| Formula | Symmetry | Case | Functional | Remark | Result |
|---|---|---|---|---|---|
| Co2Ag2In3Al3 | Pm | biaxially strained by -1.5% in the (001) plane | PET-OMat-S (machine-learned potential) | - | cell volume per atom 18.0 Å^3/atom |
| nickel monosilicide | Pmmn | - | SevenNet-l3i5 (machine-learned potential) | doubtful: it relaxed to a cell whose proportions differ from the given one's by over 8% | energy per atom referenced to the P213 structure -26.96 meV/atom |